crystal & space group & case & method & remark & calculated band gap (from the highest filled to the lowest empty level, so zero if the guest adds carriers, at 12.5% tensile strain) [eV] & calculated band gap (from the highest filled to the lowest empty level, so zero if the guest adds carriers, at 13.3% tensile strain) [eV] & calculated band gap (from the highest filled to the lowest empty level, so zero if the guest adds carriers, at 13.6% tensile strain) [eV] \\
\hline
aluminium nitride (AlN) & P6_3mc & ordered alloy with oxygen at a site fraction x = 1/8 on the nitrogen sublattice, neutral wurtzite-based Al8N7O cell of symmetry P1, uniaxial tensile stress along [0001], transverse and shear stresses relaxed & r2SCAN & the cell distorts with no load, and only one orientation of that was followed; a metastable form, as the cell has a lower one with no load; on a k-mesh that may miss the band edges & 0.00 & 0.00 & 0.00 \\